Computed values

HSEsol+SOC predicts that TiNbSb [Pnma] has a calculated energy gap of 0.00 eV.

HSE gives NaBiS$_{2}$ (sodium bismuth sulfide) [R3m] (R3m-ordered, unlike-pair fraction 55%) a ρ$_{calc}$ of 4.956 g/cm³, a mean NN distance of 2.729 Å, an a of 8.030 Å and a c-axis length of 21.32 Å.

r2SCAN-L predicts that TiMoCo$_{3}$Pt$_{3}$ [P$\bar{4}$m2] (under biaxial strain of -2.25% in the (001) plane) has a calculated energy gap of 0.00 eV.

MVS gives MgTiF6 [P-31c] a calculated energy gap of 5.35 eV.

LAK gives SrRu$_{2}$Se$_{6}$ [P$\bar{3}$1m] a V/N of 23.8 Å^3/atom.

LDA gives rock-salt neptunium monosulfide (+2.4% biaxial (001) strain at constant perpendicular cell length) an electronic density of states near the Fermi level (within about 0.2 eV) of 3.459 states/eV per atom, a Fermi velocity averaged over the Fermi surface of 1.005 10⁵ m/s, a spin polarization near the Fermi level of 79.84 % and a largest on-site spin moment of 3.419 μB. When unstrained NpS (Fm-3m) is measured, the ordered moment is 0.9 μB (for Np, 4.2 K).

PET-OMAD-S (machine-learned potential) predicts that Ga$_{4}$Al$_{2}$As$_{3}$Bi$_{3}$ [P3m1] has a ΔH$_{f}$ of -0.07 eV per atom.

LDA gives Ti$_{2}$N$_{2}$Se [P6$_{3}$/mmc] (same cell size and shape as Hf$_{2}$N$_{2}$Se) an electronic density of states near the Fermi level (within about 0.2 eV) of 0.205 states/eV per atom.